## O vacancy decorated with NH near the interface of amorphous HfO2 on amorphous In2O3, 1.3 Å from interface 1 on the amorphous In2O3 side
hybrid DFT (HSE06) results
remark: one site in one model; one charge is only metastable; the glass itself may hold the carrier; the passivant doesn't stay bonded at the defect; a nearby site is lower; a lower state of another sort isn't counted; includes a wider rearrangement of the stack; its depth differs with its charge; this method missed its lab check
+4/+3 trap level above the valence band edge of amorphous In2O3: 2.61 eV